methylated a-SiO2 representing SiOCH, with surface densities of 2.8 nm⁻² for Si-CH3 and 1.4 nm⁻² for OH, reaction OH* + toluidine → C7H8N* + H2O (toluidine = p-toluidine), supercell area of 1.45 nm² by r2SCAN+rVV10 (remark: this method missed its lab check on barriers; one patch of a glass that a learned potential made; the slab may have a lower form) → activation barrier relative to the adsorbed state 1.92 eV, apparent barrier (transition state vs. separated reactants) 0.89 eV
a-Al2O3 slab with 7.2 surface OH per nm², reaction O-H* + Si(nBu)(OH)3 → O-Si(nBu)(OH)2* + H2O (Si(nBu)(OH)3 = butyltrihydroxysilane), supercell area of 1.11 nm² by HSE06-D3(BJ)//r2SCAN+rVV10 (remark: r2SCAN+rVV10 missed its lab check on barriers; a lower path may exist; one patch of a glass that a learned potential made; the saddle covers only part of the step; the slab has a lower form) → activation barrier relative to the adsorbed state 1.26 eV, apparent barrier (transition state vs. separated reactants) -0.80 eV
β-Si3N4(0001) surface with 6.0 NH2/nm² and 6.0 NH/nm², reaction N-Hf(NH2)(NEtMe)2* + NH3 → N-Hf(NH2)2(NEtMe)* + HNEtMe (co-reactant's ligand exchange; following N-H* + Hf(NEtMe)4 → N-Hf(NEtMe)3* + HNEtMe and then N-Hf(NEtMe)3* + NH3 → N-Hf(NH2)(NEtMe)2* + HNEtMe; the grafted Hf is bonded to one NH and one NH2 of the surface), surface supercell of 1.50 nm² by r2SCAN+rVV10 (remark: this method missed its lab check on barriers) → E_a from the adsorbed state 0.87 eV, apparent activation energy (TS relative to the separated reactants) 0.27 eV, E_b,rev referenced to the adsorbed products 0.41 eV, overall reaction barrier, maximum energy rise from any state to a subsequent state, including product desorption 1.04 eV
Si0.5Ge0.5(100)-(2×1), with one Cl on each dimer atom, etch step (*Ge)(*GeCl)(*Si)SiCl + HCl(g) → (*Ge)(*Si)SiCl2 + *GeHCl (HCl breaking the Si-Ge dimer bond), 1.22 nm² cell by HSE06-D3(BJ)//r2SCAN+rVV10 (remark: r2SCAN+rVV10 missed its lab check on barriers; one random arrangement of the alloy) → E_a from the adsorbed state 1.75 eV, energy of the transition state relative to the isolated reactants 1.57 eV, reverse activation energy 1.70 eV, effective barrier, defined as the largest rise from any state to a later state 1.75 eV
hydroxylated m-HfO2(-111) (2.3 terminal OH nm⁻², 2.3 bridging OH nm⁻²), reaction O-H* + O-Hf(NEt2)3* → (O)2Hf(NEt2)2* + HNEt2 (later ligand exchange; following O-H* + Hf(NEt2)4 → O-Hf(NEt2)3* + HNEt2; the grafted Hf is bonded to two O of the surface), surface supercell of 1.31 nm² by ωB97M-V//r2SCAN+rVV10 (remark: r2SCAN+rVV10 missed its lab check on barriers; a higher saddle may lie on the way) → activation energy 0.84 eV, E_b,rev referenced to the adsorbed products 0.52 eV, overall reaction barrier, maximum energy rise from any state to a subsequent state, including product desorption 1.43 eV
otherwise clean Si(001)-2×1, reaction SiCl3* → SiCl2* + Cl* (decomposition of an adsorbed fragment; the group's Cl moves to a surface Si atom that is two bonds from its site, and its Si atom bonds to a surface Si atom that is two bonds from its site) at the two atoms of one dimer (Si-SiCl3 and Si-Cl), 2.36 nm² cell by HSE06-D3(BJ)//r2SCAN+rVV10 (remark: r2SCAN+rVV10 missed its lab check on barriers; a state with two lone dangling bonds may have a lower, spin-polarized form) → activation energy 0.92 eV, reverse activation energy 1.48 eV
amorphous Ta2O5 with 4.7 OH per nm², carrying the product of O-H* + Ru(tmm)(CO)3 → O-Ru(CO)3(tmm·H)*, reaction Ru(CO)3(tmm·H)* + H2 → Ru(CO)2(tmm·H)(H2)* + CO, 1.27 nm² cell by rev-vdW-DF2//r2SCAN+rVV10 (remark: not checked against measurements; a lower path may exist; one patch of a glass that a learned potential made; the slab has a lower form) → activation barrier relative to the adsorbed state 1.32 eV, apparent barrier (transition state vs. separated reactants) 1.06 eV
otherwise clean Si(001)-2×1 in which one As atom replaces the first atom's dimer partner, reaction H* + H* → H2(g) (recombinative desorption) at neighbouring atoms of two dimers in one row (Si-H and Si-H), surface supercell of 2.36 nm² by r2SCAN+rVV10 (remark: this method missed its lab check on barriers; a bare dimer is flat rather than buckled in some state) → activation energy 2.27 eV, E_b,rev referenced to the adsorbed products 0.08 eV
bare Cu(110) surface, reaction aniline → C6H6N* + H* (by C-H scission), supercell area of 1.08 nm² by r2SCAN+rVV10 (remark: this method missed its lab check on barriers) → activation barrier relative to the adsorbed state 1.32 eV, apparent barrier (transition state vs. separated reactants) -0.38 eV
4H-SiC(0001) with bilayer steps and an adsorbed H layer, reaction Al(CH3)3(g) + H* → Al(CH3)2* + CH4(g) (exchange with a surface group; the two bonds swap partners) at a surface C atom at a step's edge, surface supercell of 2.62 nm² by HSE06-D3(BJ)//r2SCAN+rVV10 (remark: not checked against measurements) → E_a from the adsorbed state 1.81 eV, apparent activation energy (TS relative to the separated reactants) 1.21 eV, E_b,rev referenced to the adsorbed products 2.18 eV, overall reaction barrier, maximum energy rise from any state to a subsequent state, including product desorption 1.81 eV
bare W(110) surface, reaction [CH3S]* + HfCp(NMe2)3 → NMe2* + [CH3S]Hf(C5H5)(NMe2)2 (HfCp(NMe2)3 = (cyclopentadienyl)tris(dimethylamido)hafnium) at a full inhibitor layer of methanethiol (bound by MeSH → CH3S* + ½ H2; 8.1 per nm²), less one molecule per cell,, supercell area of 1.48 nm² by rev-vdW-DF2//r2SCAN+rVV10 (remark: not checked against measurements; from a constrained structure, not a true saddle; its electronic state is in doubt; the reference layer relaxed to a lower form) → activation barrier relative to the adsorbed state 5.37 eV
Ge(100)-(2×1):H with one H per dimer atom, etch step (*Ge)2(*GeH)GeH + HF(g) + HF(g) → (*Ge)2(*GeH)GeF + HF(g) + H2(g) (HF replacing H, with a second HF as the proton's relay), in-plane cell area of 1.28 nm² by RPBE//r2SCAN+rVV10 (remark: r2SCAN+rVV10 missed its lab check on barriers) → E_a (from the adsorbed state) 1.26 eV, E(TS) − E(separated reactants) 1.19 eV, reverse activation barrier with respect to the adsorbed final state 1.69 eV